| formula | symmetry | case | theory | remark | result |
|---|---|---|---|---|---|
| monoclinic HfO$_2$(001) after fluorination, with 7.6 F atoms/nm² in bridge sites | - | surface O atom (bonded to 2 Hf, and to Si of the adsorbate; 0.1 Å below the adsorbate-free surface's top heavy atom) beside reacted trisilylamine (split into H6NSi2 (on Hf) and SiH3 (on O)), coverage 0.95 per nm² | r2SCAN on r2SCAN+rVV10 geometries | one of several forms of this termination; the surface is metastable, as it has a lower form; other products may be lower | Bader charge of O (ground state) -1.49 e; Bader charge of O (with the core hole, counting its charge) -0.88 e |
| (2×1)-reconstructed Si$_{0.5}$Ge$_{0.5}$(100) with each dimer atom capped by a single Cl | - | surface Si atom (bonded to 2 Si and Ge, and to O of the adsorbate; 3.4 Å below the adsorbate-free surface's top heavy atom) beside adsorbed atomic O, coverage 0.82 per nm² | HSE06 ΔSCF on r2SCAN+rVV10 geometries | one random arrangement of the alloy; a bond of the surface opens | core-level Si 2p3/2 binding energy (from the vacuum level of the adsorbate-free surface, calibrated to one measured line) 106.16 eV; core-level Si 2p3/2 binding-energy shift (relative to the substrate's own line) 0.72 eV |
| vacancy-compensated Gd-doped ZrO$_2$ in the antipolar Pbca structure, 12.5% Gd on cation sites, 3.12% V_O on O sites | - | clamped to the polar phase's (001) plane at +2% biaxial strain, in its own lowest orientation, one quasi-random Zr28Gd4O62 cell | HSE06 on r2SCAN+rVV10 geometries | not checked against measurements; a more distorted form of the stress-free polar phase is lower | energy relative to the polar Pca21 film -19.1 meV per formula unit |
| a-InGaZnO (In:Ga:Zn = 5:1:6) | - | O atom (bonded to 2 In and 2 Zn; 3.72 Å from the defect) at an O vacancy (charge +2; the missing O was bonded to 2 In and 1 Ga; nearest metals Ga at 1.8 Å, In at 2.4 Å, In at 2.6 Å, Zn at 3.2 Å and In at 3.5 Å) | r2SCAN | such values missed their lab check; a learned potential made the glass | quadrupole coupling C_Q of ¹⁷O 4.50 MHz; field-gradient asymmetry η 0.21 |
| GaAs(110) + 11.8 F/nm² (adsorbed on the bare surface) | - | reaction 1/2 F2(g) → F(surface), 1.35 nm² cell | HSE06//r2SCAN+rVV10 | r2SCAN+rVV10 missed its lab check on metals; a rebuilt layer, which a real surface needn't reach | mean reaction energy (from zero up to this coverage) -3.34 eV; mean reaction energy (from 8.9 per nm² up to this coverage) -3.28 eV |
| Ga_Cu in a-Cu$_{50}$Ta$_{50}$ | - | mean over sites | PBEsol on r2SCAN geometries | the same calculation in r2SCAN missed its lab check; a learned potential made the glass; only 2 sites gave a value; sites were chosen for an easy hop of the host's atom | activation energy of the vacancy hop relative to Cu's own (barrier difference less binding) -0.27 eV |
| the reaction Al(CH3)2Cl* → Al(CH3)Cl* + CH3* on Al/Ir-terminated IrAl(110) precovered with 3.9 Al per nm² | - | 1.02 nm² cell | optB88-vdW//rev-vdW-DF2 | the same calculation in rev-vdW-DF2 missed its lab check on clean surfaces' barriers; it may split as it lands; the saddle is mainly another motion than the bond's breaking; further bonds break past the saddle | activation barrier from the adsorbed reactant 0.65 eV |
| densified a-SiO$_2$ with one extra Mo atom | - | charge +1, mean over cells | r2SCAN+rVV10 on r2SCAN geometries | not checked against measurements; the glass is a bond-switching model; an electronic state is unsure | barrier to migrate 10 Å from its lowest site 1.34 eV |
| amorphous Ga-Zn-O with Ga:Zn = 1:1 | - | O atom (bonded to 2 Ga and 1 Zn; 2.86 Å from the defect) at interstitial H (charge -1; as H on metal; nearest metals Zn at 1.7 Å, Zn at 1.8 Å, Ga at 3.0 Å, Ga at 3.1 Å and Ga at 3.1 Å) | r2SCAN | not checked against measurements; a learned potential made the glass; usually not the lowest form at this charge; without the cell's charged background, about 0.2 eV higher per unit of positive charge; with the core hole its sign may differ | initial-state O 1s binding-energy shift (relative to its element's mean in the defect-free film) 0.05 eV; initial-state O 1s binding-energy shift (relative to the same atom without the defect) -0.36 eV |
| amorphous In-Zn-O with In:Zn = 1:1 | - | Zn atom (bonded to 4 O; 3.43 Å from the defect) at interstitial H (charge -1; as H on metal; nearest metals Zn at 1.7 Å, In at 1.9 Å, Zn at 2.9 Å, Zn at 3.3 Å and Zn at 3.4 Å) | r2SCAN | not checked against measurements; a learned potential made the glass; usually not the lowest form at this charge; includes a lasting rearrangement of the glass; without the cell's charged background, about 0.2 eV higher per unit of positive charge; with the core hole its sign may differ | initial-state Zn 1s binding-energy shift (relative to its element's mean in the defect-free film) -0.16 eV; initial-state Zn 1s binding-energy shift (relative to the same atom without the defect) 0.08 eV |
| TiN (titanium nitride) | Fm$\bar{3}$m, no. 225 | ordered alloy with fluorine at a site fraction x = 1/8 on the nitrogen sublattice, neutral Ti8N7F cell of symmetry Fm-3m, in tension along [100], other stresses relaxed | r2SCAN | - | transverse strain (along [010], at 15% tensile strain) -2.5 %; transverse strain (along [010], at 17.5% tensile strain) -2.9 % |
| SiH3CH3 adsorbed on Ru/Si-terminated CsCl-type RuSi(110) precovered with 3.1 PF3 per nm² | - | 0.97 nm² cell | rev-vdW-DF2 | this method missed its lab check on clean surfaces; it may split as it lands | adsorption energy (negative if bound) -1.33 eV; change in adsorption energy from the clean surface (positive if weaker) 0.32 eV |